We ran r2SCAN+rVV10 on the etch step (*O)2Si(OH)2 + HF(g) + HF(g) → (*O)SiF(OH)2 + *OH + HF(g) (HF breaking the Si-O back bond, with a second HF as the proton's relay) on hydroxylated α-quartz SiO₂(0001) surface with a geminal silanol density of 9.7 OH/nm² (A = 1.44 nm² per surface cell) and found that its new Si–F bond length in the product is 1.58 Å and its new O–H bond length in the product is 0.96 Å.
When the etch step (*O)2(*SiF)SiF + F(g) → (*O)(*SiF)SiF2 + *O• (F• breaking the Si-O back bond, from the Si side; O inserted in two of its back bonds) on Si(100)-(2×1), with one F on each dimer atom (1.18 nm² cell) is calculated with r2SCAN+rVV10 (remark: other bonds change too), the new Si–F bond length in the product is 1.58 Å.